amorphous oxide with a metal composition of In:Ga:Zn = 3:1:2, O atom (bonded to 2 In and 2 Zn; 2.48 Å from the defect) at interstitial H (charge +1; as a hydroxyl; nearest metals In at 2.5 Å, Ga at 2.5 Å, In at 2.6 Å, In at 2.7 Å and Zn at 2.8 Å) / r2SCAN (remark: such values missed their lab check; a learned potential made the glass) / ¹⁷O quadrupolar coupling constant C_Q 1.59 MHz / EFG asymmetry parameter η 0.37
a-GaZnO (Ga:Zn = 5:1), O atom (bonded to 3 Ga; 3.79 Å from the defect) at an O vacancy (charge +2; the missing O was bonded to 3 Ga; nearest metals Ga at 2.0 Å, Ga at 2.1 Å, Ga at 2.7 Å, Ga at 2.9 Å and Ga at 3.3 Å) / LAK on r²SCAN geometries (remark: such values missed their lab check; a learned potential made the glass; includes a lasting rearrangement of the glass) / ¹⁷O quadrupolar coupling constant C_Q -4.64 MHz
amorphous oxide with a metal composition of In:Ga:Zn = 5:1:3, O atom (of a hydroxyl; neighbours Zn at 2.06 Å (which has 4 O), Zn at 2.09 Å (4 O), In at 2.27 Å (4 O); H at 0.987 Å; 0.99 Å from the defect) at an O vacancy holding two H (charge +2; as one H on metal and a hydroxyl; the missing O was bonded to 2 In, 1 Ga and 1 Zn; nearest metals In at 2.2 Å, Zn at 2.2 Å, In at 2.3 Å, Ga at 2.3 Å and In at 3.4 Å) / r2SCAN (remark: such values missed their lab check; a learned potential made the glass) / ¹⁷O quadrupolar coupling constant C_Q -4.83 MHz / EFG asymmetry parameter η 0.30
amorphous In2O3, O atom (bonded to 3 In; to 4 In without the defect; 1.66 Å from the defect) at an O vacancy (charge +2; the missing O was bonded to 3 In; nearest metals In at 2.3 Å, In at 2.4 Å, In at 3.3 Å, In at 3.4 Å and In at 4.0 Å) / HSE06 on r²SCAN geometries (remark: such values missed their lab check; a learned potential made the glass; includes a lasting rearrangement of the glass) / ¹⁷O quadrupolar coupling constant C_Q 5.40 MHz
a-InGaO (In:Ga = 1:5), O atom (bonded to 3 Ga at 1.87 to 2.00 Å), quenched structure 3, no defects / r2SCAN (remark: such values missed their lab check; a learned potential made the glass) / ¹⁷O quadrupolar coupling constant C_Q 5.17 MHz / EFG asymmetry parameter η 0.38
a-InZnO (In:Zn = 1:1), O atom (bonded to 1 In and 3 Zn at 1.96 to 2.13 Å), quenched structure 6, no defects / HSE06 on r²SCAN geometries (remark: such values missed their lab check; a learned potential made the glass; the sign means little, as η is near 1) / ¹⁷O quadrupolar coupling constant C_Q -2.26 MHz
amorphous In-Zn oxide (In:Zn = 5:1), O atom (bonded to 4 In; to 3 In without the defect; 3.90 Å from the defect) at an O vacancy (charge +2; the missing O was bonded to 3 In and 1 Zn; nearest metals Zn at 1.3 Å, In at 2.3 Å, In at 2.4 Å, In at 2.9 Å and Zn at 3.2 Å) / HSE06 on r²SCAN geometries (remark: such values missed their lab check; a learned potential made the glass; includes a lasting rearrangement of the glass; the sign means little, as η is near 1) / ¹⁷O quadrupolar coupling constant C_Q 2.44 MHz
amorphous In-Zn oxide (In:Zn = 1:3), O atom (bonded to 4 Zn; 3.76 Å from the defect) at an O vacancy holding one H (charge -1; as H on metal; the missing O was bonded to 1 In and 3 Zn; nearest metals In at 1.7 Å, Zn at 1.9 Å, Zn at 2.0 Å, Zn at 2.2 Å and Zn at 3.1 Å) / LAK on r²SCAN geometries (remark: such values missed their lab check; a learned potential made the glass; it may ionize in a larger cell; metals trap two of the electrons, and in HSE06 such forms are almost never as stable as charge +1) / ¹⁷O quadrupolar coupling constant C_Q 3.71 MHz
amorphous In-Zn oxide (In:Zn = 1:2), O atom (bonded to 1 In and 3 Zn; 2.66 Å from the defect) at an O vacancy holding two H (charge +2; as one H on metal and a hydroxyl; the missing O was bonded to 2 In and 2 Zn; nearest metals Zn at 1.9 Å, In at 2.4 Å, Zn at 2.7 Å, In at 2.7 Å and Zn at 3.1 Å) / LAK on r²SCAN geometries (remark: such values missed their lab check; a learned potential made the glass; the sign means little, as η is near 1) / ¹⁷O quadrupolar coupling constant C_Q 2.44 MHz
a-GaZnO (Ga:Zn = 1:1), O atom (bonded to 1 Ga and 2 Zn; 3.72 Å from the defect) at an O vacancy holding one H (charge -1; as H on metal; the missing O was bonded to 1 Ga and 3 Zn; nearest metals Zn at 1.7 Å, Ga at 1.7 Å, Zn at 1.8 Å, Zn at 2.1 Å and Zn at 3.7 Å) / LAK on r²SCAN geometries (remark: such values missed their lab check; a learned potential made the glass; it may ionize in a larger cell; metals trap two of the electrons) / ¹⁷O quadrupolar coupling constant C_Q 5.67 MHz
amorphous oxide with a metal composition of In:Ga:Zn = 1:1:4, O atom (bonded to 1 In and 3 Zn; 3.46 Å from the defect) at interstitial H (charge +1; as a hydroxyl; nearest metals Zn at 2.3 Å, Ga at 2.6 Å, Ga at 2.7 Å, In at 2.9 Å and Zn at 2.9 Å) / HSE06 on r²SCAN geometries (remark: such values missed their lab check; a learned potential made the glass; the sign means little, as η is near 1) / ¹⁷O quadrupolar coupling constant C_Q 1.75 MHz
a-InZnO (In:Zn = 2:1), O atom (bonded to 2 In and 2 Zn at 1.97 to 2.23 Å), quenched structure 5, no defects / r2SCAN (remark: such values missed their lab check; a learned potential made the glass) / ¹⁷O quadrupolar coupling constant C_Q -2.11 MHz / EFG asymmetry parameter η 0.57
amorphous oxide with a metal composition of In:Ga:Zn = 2:1:3, O atom (bonded to 1 In, 1 Ga and 2 Zn; 2.81 Å from the defect) at an O vacancy (charge 0; the missing O was bonded to 2 In and 1 Zn; nearest metals Zn at 1.3 Å, In at 2.1 Å, In at 2.2 Å, Ga at 2.9 Å and Ga at 3.0 Å) / r2SCAN (remark: such values missed their lab check; a learned potential made the glass) / ¹⁷O quadrupolar coupling constant C_Q 2.07 MHz / EFG asymmetry parameter η 0.25
a-InGaO (In:Ga = 1:1), O atom (bonded to 2 In and 1 Ga at 1.81 to 2.13 Å), quenched structure 8, no defects / r2SCAN (remark: such values missed their lab check; a learned potential made the glass) / ¹⁷O quadrupolar coupling constant C_Q 5.73 MHz / EFG asymmetry parameter η 0.29
amorphous In-Ga-Zn oxide (In:Ga:Zn = 3:1:1), O atom (bonded to 4 In; 2.95 Å from the defect) at an O vacancy with one H 3.4 Å away (charge -1; as H on metal; the missing O was bonded to 2 In, 1 Ga and 1 Zn; the metals nearest to the vacant site are In at 1.9 Å, In at 1.9 Å, In at 2.5 Å, Zn at 2.5 Å and Ga at 3.3 Å) / HSE06 on r²SCAN geometries (remark: such values missed their lab check; a learned potential made the glass; metals trap two of the electrons, and in HSE06 such forms are almost never as stable as charge +1) / ¹⁷O quadrupolar coupling constant C_Q 1.58 MHz
a-InGaO (In:Ga = 2:1), O atom (bonded to 2 In and 1 Ga; to 2 In and 2 Ga without the defect; 3.07 Å from the defect) at interstitial H (charge -1; as a hydroxyl; nearest metals Ga at 2.4 Å, In at 2.5 Å, In at 2.7 Å, In at 2.7 Å and In at 2.8 Å) / LAK on r²SCAN geometries (remark: such values missed their lab check; a learned potential made the glass; metals trap two of the electrons, and in HSE06 such forms are almost never as stable as charge +1) / ¹⁷O quadrupolar coupling constant C_Q 3.75 MHz
a-InGaO (In:Ga = 1:2), O atom (bonded to 3 Ga; 3.83 Å from the defect) at interstitial H (charge +1; as a hydroxyl; nearest metals Ga at 2.3 Å, Ga at 2.4 Å, In at 2.5 Å, Ga at 3.0 Å and In at 3.0 Å) / HSE06 on r²SCAN geometries (remark: such values missed their lab check; a learned potential made the glass) / ¹⁷O quadrupolar coupling constant C_Q 6.36 MHz
amorphous oxide with a metal composition of In:Ga:Zn = 1:2:1, O atom (bonded to 2 Ga and 2 Zn; 3.03 Å from the defect) at an O vacancy holding one H (charge +1; as H on metal; the missing O was bonded to 2 Ga and 1 Zn; nearest metals Ga at 1.6 Å, Zn at 2.6 Å, Ga at 2.7 Å, Ga at 2.9 Å and Ga at 3.1 Å) / LAK on r²SCAN geometries (remark: such values missed their lab check; a learned potential made the glass) / ¹⁷O quadrupolar coupling constant C_Q 3.53 MHz
amorphous InGaZnO4 (cooled at 270 K/ps), O atom (bonded to 2 In and 1 Zn; 3.45 Å from the defect) at an O vacancy with one H 3.5 Å away (charge -1; as H on metal; the missing O was bonded to 1 In and 3 Zn; the metals nearest to the vacant site are In at 1.6 Å, In at 1.8 Å, Zn at 2.0 Å, Zn at 3.6 Å and In at 3.9 Å) / r2SCAN (remark: such values missed their lab check; a learned potential made the glass; metals trap two of the electrons, and in HSE06 such forms are almost never as stable as charge +1; includes a lasting rearrangement of the glass) / ¹⁷O quadrupolar coupling constant C_Q 3.60 MHz / EFG asymmetry parameter η 0.89
amorphous oxide with a metal composition of In:Ga:Zn = 2:1:1, O atom (bonded to 2 In and 1 Ga; 2.97 Å from the defect) at an O vacancy (charge 0; the missing O was bonded to 1 In and 2 Ga; nearest metals In at 1.6 Å, Ga at 1.7 Å, Ga at 2.2 Å, Zn at 3.4 Å and Zn at 3.5 Å) / LAK on r²SCAN geometries (remark: such values missed their lab check; a learned potential made the glass) / ¹⁷O quadrupolar coupling constant C_Q 4.67 MHz
amorphous In-Ga-Zn oxide (In:Ga:Zn = 3:2:1), O atom (bonded to 2 In and 1 Ga at 1.81 to 2.23 Å), defect-free, quenched sample 3 / r2SCAN (remark: such values missed their lab check; a learned potential made the glass) / ¹⁷O quadrupolar coupling constant C_Q 4.05 MHz / EFG asymmetry parameter η 0.79
a-GaZnO (Ga:Zn = 1:2), O atom (bonded to 1 Ga and 3 Zn; 3.42 Å from the defect) at an O vacancy holding two H (charge +2; as one H on metal and a hydroxyl; the missing O was bonded to 1 Ga and 3 Zn; nearest metals Zn at 1.7 Å, Zn at 2.0 Å, Zn at 2.9 Å, Ga at 3.0 Å and Zn at 3.1 Å) / HSE06 on r²SCAN geometries (remark: such values missed their lab check; a learned potential made the glass; includes a lasting rearrangement of the glass) / ¹⁷O quadrupolar coupling constant C_Q -2.03 MHz
amorphous oxide with a metal composition of In:Ga:Zn = 1:4:1, O atom (bonded to 2 In and 1 Ga at 1.91 to 2.16 Å), quenched structure 4, no defects / HSE06 on r²SCAN geometries (remark: such values missed their lab check; a learned potential made the glass) / ¹⁷O quadrupolar coupling constant C_Q 3.81 MHz
amorphous oxide with a metal composition of In:Ga:Zn = 1:1:2, O atom (bonded to 2 Ga and 1 Zn; 3.19 Å from the defect) at an O vacancy holding one H (charge +1; as H on metal; the missing O was bonded to 2 Ga and 1 Zn; nearest metals Ga at 1.7 Å, Zn at 2.1 Å, Ga at 2.4 Å, Zn at 3.5 Å and Zn at 3.6 Å) / LAK on r²SCAN geometries (remark: such values missed their lab check; a learned potential made the glass) / ¹⁷O quadrupolar coupling constant C_Q 5.03 MHz
amorphous In-Ga-Zn oxide (In:Ga:Zn = 2:3:1), O atom (bonded to 2 Ga and 1 Zn; to 2 In and 1 Ga without the defect; 1.74 Å from the defect) at an O vacancy holding one H (charge +1; as H on metal; the missing O was bonded to 2 Ga and 1 Zn; nearest metals Ga at 1.7 Å, Ga at 1.7 Å, Zn at 2.6 Å, Ga at 3.5 Å and Zn at 3.5 Å) / HSE06 on r²SCAN geometries (remark: such values missed their lab check; a learned potential made the glass; includes a lasting rearrangement of the glass) / ¹⁷O quadrupolar coupling constant C_Q 4.94 MHz
amorphous In-Ga-Zn oxide (In:Ga:Zn = 1:3:6), O atom (bonded to 1 Ga and 2 Zn; 3.01 Å from the defect) (the higher in coupling of 2 such) at an O vacancy holding one H (charge -1; as H on metal; the missing O was bonded to 1 Ga and 2 Zn; nearest metals Ga at 1.8 Å, Zn at 1.9 Å, Zn at 2.5 Å, Ga at 2.9 Å and Zn at 3.4 Å) / HSE06 on r²SCAN geometries (remark: such values missed their lab check; a learned potential made the glass; it may ionize in a larger cell; metals trap two of the electrons, and in HSE06 such forms are almost never as stable as charge +1) / ¹⁷O quadrupolar coupling constant C_Q 4.98 MHz
amorphous In-Ga-Zn oxide (In:Ga:Zn = 5:1:6), O atom (bonded to 2 In and 1 Zn; 2.73 Å from the defect) at an O vacancy with one H 2.1 Å away (charge -1; as H on metal; the missing O was bonded to 2 In and 2 Zn; the metals nearest to the vacant site are In at 1.4 Å, Zn at 2.2 Å, Zn at 2.6 Å, Zn at 2.7 Å and In at 2.7 Å) / r2SCAN (remark: such values missed their lab check; a learned potential made the glass; the structure isn't a minimum in HSE06; it may ionize in a larger cell; metals trap two of the electrons, and in HSE06 such forms are almost never as stable as charge +1) / ¹⁷O quadrupolar coupling constant C_Q 4.17 MHz / EFG asymmetry parameter η 0.09
a-InZnO (In:Zn = 1:5), O atom (bonded to 4 Zn; 3.06 Å from the defect) (the lower in coupling of 2 such) at an O vacancy holding one H (charge -1; as H on metal; the missing O was bonded to 2 In and 2 Zn; nearest metals Zn at 1.8 Å, Zn at 2.0 Å, In at 2.3 Å, In at 2.7 Å and Zn at 3.4 Å) / LAK on r²SCAN geometries (remark: such values missed their lab check; a learned potential made the glass; it may ionize in a larger cell; metals trap two of the electrons, and in HSE06 such forms are almost never as stable as charge +1) / ¹⁷O quadrupolar coupling constant C_Q -2.09 MHz
amorphous oxide with a metal composition of In:Ga:Zn = 2:1:2, O atom (bonded to 2 In and 1 Zn; 3.64 Å from the defect) at an O vacancy holding one H (charge +1; as H on metal; the missing O was bonded to 2 In and 1 Ga; nearest metals In at 2.0 Å, Ga at 2.0 Å, In at 2.1 Å, Ga at 3.2 Å and Zn at 3.6 Å) / LAK on r²SCAN geometries (remark: such values missed their lab check; a learned potential made the glass; includes a lasting rearrangement of the glass) / ¹⁷O quadrupolar coupling constant C_Q 2.20 MHz
amorphous oxide with a metal composition of In:Ga:Zn = 10:1:1, O atom (neighbours Ga at 1.84 Å (which has 4 O), Zn at 1.91 Å (4 O), In at 2.13 Å (5 O), In at 2.51 Å (6 O); 2.54 Å from the defect) at an O vacancy with one H 2.5 Å away (charge -1; as H on metal; the missing O was bonded to 2 In and 1 Ga; the metals nearest to the vacant site are In at 1.4 Å, Ga at 1.6 Å, In at 2.2 Å, In at 3.2 Å and In at 3.5 Å) / HSE06 on r²SCAN geometries (remark: such values missed their lab check; a learned potential made the glass; metals trap two of the electrons, and in HSE06 such forms are almost never as stable as charge +1) / ¹⁷O quadrupolar coupling constant C_Q 4.35 MHz / EFG asymmetry parameter η 0.60
a-GaZnO (Ga:Zn = 1:5), O atom (bonded to 4 Zn; 3.18 Å from the defect) at an O vacancy holding two H (charge +2; as one H on metal and a hydroxyl; the missing O was bonded to 2 Ga and 1 Zn; nearest metals Ga at 1.7 Å, Zn at 2.0 Å, Ga at 2.9 Å, Zn at 3.0 Å and Ga at 3.3 Å) / LAK on r²SCAN geometries (remark: such values missed their lab check; a learned potential made the glass) / ¹⁷O quadrupolar coupling constant C_Q 2.02 MHz